DFT results

HSE06 ΔSCF on r2SCAN+rVV10 geometries predicts that a surface Al atom (bonded to 3 O, and to F of the adsorbate; 0.2 Å above the adsorbate-free surface's top heavy atom) beside intact adsorbed hexafluorobutadiene on bare (0001) surface of α-Al$_2$O$_3$ (areal coverage of 0.73 per square nanometer) (remark: its lab check passed, but had no case like this; its calibration, in a metal, may not carry over) has a core-level Al 2p3/2 binding energy (from the vacuum level of the adsorbate-free surface, calibrated to one measured line) of 78.98 eV.
PBEsol ΔSCF on r2SCAN+rVV10 geometries gives a surface Al atom (bonded to 6 Ru and 2 Al, and to O of the adsorbate; 0.1 Å above the adsorbate-free surface's top heavy atom) beside intact adsorbed hexafluoroacetylacetone (enol) on clean RuAl(110) (areal coverage of 1.00 per square nanometer) (remark: its lab check passed, but had no case like this; its calibration, in a metal, may not carry over) a core-level Al 2p3/2 binding energy (from the Fermi level, calibrated to one measured line) of 72.38 eV.
r2SCAN ΔSCF on r2SCAN+rVV10 geometries gives an Al atom (in CH3Al; bonded to C, and to 3 Ru of the surface) of reacted AlMe3 (split into CH3Al (on Ru) and 2 × CH3 (on Ru)) on adsorbate-free Ru (0001) facet (areal coverage of 0.99 per square nanometer) (remark: its lab check passed, but had no case like this; its calibration, in a metal, may not carry over; other products may be lower) a core-level Al 2p3/2 binding energy (from the Fermi level, calibrated to one measured line) of 72.16 eV.
PBEsol ΔSCF on r2SCAN+rVV10 geometries gives a surface Al atom (bonded to 6 Ni and 4 Al, and to Br of the adsorbate; 0.1 Å below the adsorbate-free surface's top heavy atom; one of 2 alike) beside reacted Br2 (split into 2 × Br (on Al and Ni)) on bare NiAl(110) (coverage 1.08 per nm²) (remark: its lab check passed, but had no case like this; its calibration, in a metal, may not carry over; other products may be lower) a core-level Al 2p3/2 binding energy (from the Fermi level, calibrated to one measured line) of 72.82 eV.
HSE06 ΔSCF on r2SCAN+rVV10 geometries gives a surface Al atom (bonded to 3 N, and to F of the adsorbate; 0.1 Å below the adsorbate-free surface's top heavy atom) beside intact adsorbed SF6 on clean AlN(10-10) (areal coverage of 1.08 per square nanometer) (remark: its lab check passed, but had no case like this; its calibration, in a metal, may not carry over; at best metastable, as a reacted form is lower) a core-level Al 2p3/2 binding energy (from the vacuum level of the adsorbate-free surface, calibrated to one measured line) of 78.38 eV.
RPBE ΔSCF on r2SCAN+rVV10 geometries gives a surface Al atom (bonded to 9 Al, and to N of the adsorbate; 0.2 Å above the adsorbate-free surface's top heavy atom; one of 2 alike) beside intact adsorbed NH2 on adsorbate-free Al (111) facet (areal coverage of 0.91 per square nanometer) (remark: its lab check passed, but had no case like this) a core-level Al 2p3/2 binding energy (from the Fermi level, calibrated to one measured line) of 73.06 eV and a core-level Al 2p3/2 binding-energy shift (relative to the substrate's own line) of 0.42 eV.
HSE06 ΔSCF on r2SCAN+rVV10 geometries gives an Al atom (in C2H6Al; bonded to 2 C, and to Ge of the surface) of reacted AlMe3 (split into C2H6Al (on Ge) and CH3 (on Ge)) on unpassivated germanium (100) in the p(2×2) tilted-dimer structure (areal coverage of 0.78 per square nanometer) (remark: its lab check passed, but had no case like this; its calibration, in a metal, may not carry over; other products may be lower) a core-level Al 2p3/2 binding energy (from the vacuum level of the adsorbate-free surface, calibrated to one measured line) of 77.91 eV.